Simulation summary

| formula | case | functional | remark | molecular adsorption energy (negative if bound) [eV] |
|---|---|---|---|---|
| methylated amorphous SiO2 with 2.8 Si-CH3/nm² and 1.4 OH/nm² (model of SiOCH) | bis(ethylcyclopentadienyl)ruthenium adsorbed on a full inhibitor layer of HCOOH (bound by HCOOH + OH* → CHO2* + H2O; 1.4 per nm²), less one molecule per cell,, 1.45 nm² cell | ωB97M-V//r2SCAN+rVV10 | not checked against measurements; one patch of a glass that a learned potential made; the slab may have a lower form | -0.74 |
| bare W(110) | (diisopropylamino)silane adsorbed on a full inhibitor layer of aniline (bound by aniline → C6H6N* + ½ H2; 2.0 per nm²), less one molecule per cell,, 1.48 nm² cell | rev-vdW-DF2//r2SCAN+rVV10 | not checked against measurements | -3.23 |
| amorphous Si3N4 surface with 4.3 NH2 nm⁻² and 4.3 NH nm⁻² | MoO2Cl2 adsorbed on a full inhibitor layer of pivalic acid (bound by tBuCOOH + NH2* → C5H9O2* + NH3; 3.4 per nm²), less one molecule per cell,, 1.16 nm² cell | HSE06-D3(BJ)//r2SCAN+rVV10 | not checked against measurements; one patch of a glass that a learned potential made; the slab has a lower form | -1.16 |
| clean Ru(0001) surface | bis(2,4-dimethylpentadienyl)ruthenium adsorbed, 1.01 nm² cell | r2SCAN+rVV10 | crowded by its periodic images; the adsorbed molecule has a nearly broken bond | -3.71 |